DFT results

Formula  Space group  Case  Theory  Remark  Result
Mg3Zn3S4Te2  P3m1  -  AM05  -  hole eff. mass (directional harmonic avg.) 0.386 m0
Pb2Sn2S3Te  Pmm2  -  PET-OMat-S (machine-learned potential)  -  volume 28.5 A^3/atom
SrCd2F6  C2/m  -  DFT (LDA)  -  conduction-band effective mass 0.54 m0
HfTaAg  P4/nmm  -  DFT (LDA)  -  calculated bandgap 0.00 eV
CsCd4Bi3  P4/mmm  -  TPSS  -  near-Fermi-level density of states (DOS, window half-width ≈ 0.2 eV) 0.164 states/eV per atom
Zn2Pb3SnS6  P3m1  -  DFT (LDA)  doubtful: it includes the strain energy of another functional's geometry  E_form -0.68 eV atom⁻¹
Pb3GeSe4  I4/mmm  -  GW (G0W0@r²SCAN)  -  energy at which optical absorption first reaches 10 per micrometre 1.612 eV; optical reflectivity at a wavelength of 589 nm 51.02 %; optical constant n at 589 nm 5.572; extinction coefficient at 589 nm 1.520; optical constant n at 193 nm 0.748; extinction coefficient at 193 nm 1.666
Ti5Al  Cmmm  +1.6% biaxial strain in the (001) plane  DFT-PBEsol  -  strain energy per atom 3.220 meV per atom; mean in-plane stress σ_∥ (positive = tensile) 2.016 GPa
CdSc4Ir2  R-3m  -  DFT-PBEsol  -  elastic stiffness coefficient c33 165.4 GPa; elastic stiffness coefficient c44 44.88 GPa; Poisson's ratio (Hill) 0.371; v_L (polycrystal) 4.404 km s⁻¹; transverse acoustic velocity v_T in polycrystalline form 1.994 km s⁻¹; Debye temperature derived from elastic moduli 249.7 K
CsGeSbI6  P312  -  DFT-r2SCAN  -  volume 50.6 A^3/atom
YCo2As2  I4/mmm  -  PBEsol+DMFT  -  largest local d moment surviving at long times in the paramagnet 0.425 Bohr magnetons; max. instantaneous d moment 1.397 Bohr magnetons; quasiparticle mass enhancement 1.782
KNa4Cl5  Immm  -  DFT-PBEsol  -  incompressibility 24 GPa
chlorogermane  Cmc2_1  -  r²SCAN+D3(BJ)  doubtful  hole eff. mass (directional harmonic avg.) 1.380 m0
CsBrF2  P63/mmc  -  BEEF-vdW  -  volume 33.8 A^3/atom
Ca2LaPt2PdSn3  Amm2  -  DFT-r2SCAN  without LO-TO splitting  maximum zone-center phonon frequency (no LO-TO splitting) 200 cm^-1
ruthenium dioxide  P4_2/mnm  -3% biaxial strain in the (001) plane, other dimensions held  r²SCAN+rVV10  -  near-Fermi-level density of states (DOS, window half-width ≈ 0.2 eV) 0.460 states/eV per atom
Zr2Au4Ag3  C2/m  -  DFT-PBEsol  -  calculated bandgap 0.00 eV
W2TiS2Se4  P3m1  -3.6% uniaxial strain along [11-20], other dimensions held  r²SCAN+D3(BJ)  -  ⟨d_NN⟩ 2.477 Å; min. S–1NN distance 2.405 Å; d_max from S to its first coordination shell 2.420 Å
SeOCl2  Pca2_1  -  r²SCAN+D3(BJ)  -  E_form -0.59 eV atom⁻¹
Nb6FeBi2  P-62m  -  DFT-r2SCAN  -  E_form 0.14 eV atom⁻¹
Cd2PCl  R3m  -  DFT-PBEsol  -  Hill-averaged shear modulus G_H 9.21 GPa; aggregate Young's modulus Y (VRH) 25.27 GPa; elastic stiffness coefficient c11 70.23 GPa; elastic stiffness coefficient c12 48.27 GPa; elastic stiffness coefficient c13 15.19 GPa; elastic stiffness coefficient c33 35.23 GPa
Cu4Ni2SiGeO10  Cm  +2.25% uniaxial strain along [001]  PET-OMat-S (machine-learned potential)  -  volume 11.9 A^3/atom
Mo4Ir2PtAg  Pmm2  +0.75% biaxial strain in the (001) plane  DFT-PBEsol  -  volume 15.0 A^3/atom
Ba2Cu2BiAs  Pmma  -  DFT-r2SCAN  -  ρ_calc 6.761 g/cm^3; ⟨d_NN⟩ 2.836 Å